MoIrSi in Pnma by OFR2 → density of states within about 0.4 eV of the Fermi level 0.700 states/eV per atom
Zr5SnSb2 in C2/c, neutral interstitial H atom, 32 atoms/cell by PBEsol → density of states within about 0.4 eV of the Fermi level 0.748 states/eV per atom
BaLaAl2O6 in Fm-3m, neutral La-site vacancy, 40 atoms/cell by r2SCAN → density of states within about 0.4 eV of the Fermi level 0.750 states/eV per atom
Pt5Ag3 in Cmmm by r2SCAN → density of states within about 0.4 eV of the Fermi level 0.760 states/eV per atom